ScSeF (No. 62), using the YSeF cell parameters by B1WC → theoretical energy band gap 2.71 eV